| formula | symmetry | system | functional | remark | result | experimental value |
|---|---|---|---|---|---|---|
| FeLaBaSbO6 | Cm | - | r2SCAN | - | highest spin moment of any atom 3.625 μ_B | - |
| SnB2VO6 | R-3 | -2.4% uniaxial strain along [0001] | OFR2 | - | highest spin moment of any atom 1.000 μ_B | - |
| MnTl2SiS4 | I-42m | - | HSE06 | - | highest spin moment of any atom 4.498 μ_B | - |
| cubic ReK2Cl6 | - | +3% [001] uniaxial strain | LDA | not the ground state | highest spin moment of any atom 2.084 μ_B | unstrained ReK2Cl6 (Fm-3m): ordered moment 2.6 μB (for Re, neutron diffraction) |
| RhCoCuF6 | P312 | parallel spin configuration | HSE06 | - | highest spin moment of any atom 2.771 μ_B | - |
| FeLaO3 | Imma | (001)-plane biaxial strain: +1.6% | HSE06 | - | highest spin moment of any atom 4.193 μ_B; E(ε) − E(0) 5.551 meV atom⁻¹; half-trace of the in-plane stress tensor (compression negative) 4.438 GPa | unstrained FeLaO3 (Pnma): ordered moment 4.6 μB (for Fe) |
| double perovskite PtNiLa2O6 | - | ferromagnetic (001) sheets with alternating magnetization | r2SCAN | - | highest spin moment of any atom 1.600 μ_B; E − E(FM start) 3.18 meV per Ni atom | - |
| Mo2CuZnO8 | P-1 | pressurized to 8 GPa | r2SCAN | - | highest spin moment of any atom 0.650 μ_B | - |
| Hf2TiVO8 | Pmm2 | at 3 GPa | HSE06 | - | highest spin moment of any atom 0.984 μ_B | - |
| Ca2VO4 | Pbam | spins alternating (010) planes | r2SCAN+rVV10 | - | highest spin moment of any atom 1.001 μ_B | - |
| MnNiV2O7 | C2 | - | TASK | not the ground state | highest spin moment of any atom 4.500 μ_B | - |
| GdAgOSe | P4/nmm | - | HSE06 | - | highest spin moment of any atom 6.849 μ_B | - |
| MnI3 | P63/mcm | 90° spin-spiral state | rev-vdW-DF2 | - | highest spin moment of any atom 3.637 μ_B; E − E(FM start) 19.85 meV per Mn atom | - |
| NiK4P2 | R-3m | constrained to the K4PtP2 lattice | r2SCAN | - | highest spin moment of any atom 1.018 μ_B | - |
| BaCaRuInO6 | F-43m | - | r2SCAN | not the ground state | highest spin moment of any atom 1.766 μ_B | - |
| AlCo4Ti5 | P4/mmm | ε_biax = -3% in the (110) plane, all other strains zero | WC | - | highest spin moment of any atom 0.494 μ_B | - |